[LDA] trigonal hafnium ditelluride (P-3m1), substitutional Ta impurity at the Hf site (TaHf), under -2.4% of biaxial strain in the (0001) plane, 11.1% Ta: DOS near E_F (about ±0.4 eV) = 0.351 states/eV per atom
[LDA] trigonal La3NiAl5 (P31m): DOS near E_F (about ±0.4 eV) = 0.647 states/eV per atom
[HSE03] orthorhombic Au5Sb3 (Pmm2), neutral Sb-site vacancy (VSb) (site 1 of 3), 32-atom cell: DOS near E_F (about ±0.4 eV) = 0.344 states/eV per atom
[vdW-DF-cx] IrCoNi4Al6 (I4mm), neutral Ni-on-Al antisite (next to 6 Al, 2 Co, 2 Ir and 4 Ni), 24-atom cell: DOS near E_F (about ±0.4 eV) = 0.600 states/eV per atom
[HISS] hexagonal Be2Ru (P63/mmc), neutral Be-site vacancy (VBe) (site 2 of 2), 36-atom cell: DOS near E_F (about ±0.4 eV) = 0.446 states/eV per atom
[MN15-L] hexagonal Ti6ZnTe2 (P-62m), neutral Zn on the Ti site (ZnTi) (11-fold site), 27-atom cell: DOS near E_F (about ±0.4 eV) = 0.694 states/eV per atom
[MVS] orthorhombic Hf3ZnO (Cmcm): DOS near E_F (about ±0.4 eV) = 0.472 states/eV per atom
[HSE06] orthorhombic CrFe2AlB4 (Pmmm), substitutional Ge impurity at the Al site (GeAl), 1 in 4: DOS near E_F (about ±0.4 eV) = 0.185 states/eV per atom, spin polarization near the Fermi level = -9.85 %, total magnetic moment per cell = 21.96 μ_B, maximum spin magnetic moment on a single atom = 2.322 μ_B
[MS-PBEl] orthorhombic Zr3S (Cmcm): DOS near E_F (about ±0.4 eV) = 0.687 states/eV per atom
[r²SCAN+SOC] monoclinic Zr4ZnO2 (P21/m): DOS near E_F (about ±0.4 eV) = 0.465 states/eV per atom
[rev-vdW-DF2] triclinic SnZrS2Se2 (P-1): DOS near E_F (about ±0.4 eV) = 0.232 states/eV per atom
[r2SCAN] triclinic Zr5N2 (P-1), neutral Zr-site vacancy (VZr) (site 1 of 3), 28-atom cell: DOS near E_F (about ±0.4 eV) = 0.723 states/eV per atom
[r2SCAN] NbO-type molybdenum mononitride, neutral interstitial C atom (C_i), 24-atom cell: DOS near E_F (about ±0.4 eV) = 0.330 states/eV per atom
[vdW-DF3-opt2] orthorhombic La2ScZn3Ga4 (C222): DOS near E_F (about ±0.4 eV) = 0.469 states/eV per atom
[r2SCAN] trigonal Ag2Cu (P3m1), substitutional Au impurity at the Ag site (AuAg) (site 6 of 6), 1 in 24: DOS near E_F (about ±0.4 eV) = 0.262 states/eV per atom
[SOGGA] tetragonal LaYAgZn (P4mm): DOS near E_F (about ±0.4 eV) = 0.944 states/eV per atom